At the ωB97M-V/SMD//B3LYP-D4 level, the aqueous cleavage of the Ge-Ge bond of Ge(OH)2-Ge on an edge of a ten-atom cage cut from germanium and capped with H, as on a (100) face (a cluster model of germanium) by HF (3 further explicit waters, etchant at 1 mol/L, associative path) (remark: this method missed its lab check) shows an electronic complexation energy (reactant complex minus separated reactants) of -46.9 kJ mol⁻¹, an E$_{elec}$ rel. to isolated reactants (TS1, Ge-F formation, 2 × H transfer) of 3.3 kJ mol⁻¹, an electronic energy of adduct IM1 with respect to the separated reactants of -6.6 kJ mol⁻¹, a ΔE$_{el}$(TS2, Ge–Ge cleavage) vs. separated reactants of 55.6 kJ mol⁻¹, an electronic energy of the bond-cleaved second intermediate (new substituent at the center) measured from the reactants at infinite separation of 53.1 kJ mol⁻¹ and a ΔE(TS3, H transfer) relative to isolated reactants of 66.8 kJ mol⁻¹.

According to ωB97M-V/SMD//B3LYP-D4, the aqueous cleavage of the Si-O bond of Si(OH)3-OB(OH)3⁻ (a cluster model of borosilicate glass) by F⁻ (3 further explicit waters, etchant at 1 mol/L, associative path) (remark: this method missed its lab check; continuum solvation is poor at so high a charge) has an electronic complexation energy (reactant complex minus separated reactants) of -66.1 kJ mol⁻¹, an E$_{el}$(TS1, Si-F formation) − E$_{el}$(separated reactants) of -30.3 kJ mol⁻¹, an electronic energy of adduct IM1 with respect to the separated reactants of -35.4 kJ mol⁻¹, a second-step (H transfer) transition-state electronic energy relative to the reactants at infinite separation of -7.5 kJ mol⁻¹, an INT2 (adduct) electronic energy relative to infinitely separated reactants of -7.9 kJ mol⁻¹ and an electronic energy ΔE of the third TS (rupture of the Si–O bond) measured from the isolated reactants of -4.8 kJ mol⁻¹.